Task: estimate the r²SCAN with a full core hole result for an O atom (of a hydroxyl; neighbours Ga at 1.89 Å (which has 5 O), In at 2.08 Å (5 O); H at 1.013 Å; 1.01 Å from the defect) at interstitial H (charge +1; as a hydroxyl; nearest metals Ga at 2.5 Å, In at 2.6 Å, In at 2.7 Å, In at 2.9 Å and Ga at 2.9 Å) in glassy InGaZnO4 (remark: such values missed their lab check; a learned potential made the glass; includes a lasting rearrangement of the glass).
Answer: shift of the onset of the O K-edge absorption (relative to the same atom without the defect) 1.45 eV and shift of the centroid of the O K-edge absorption (relative to the same atom without the defect) 1.23 eV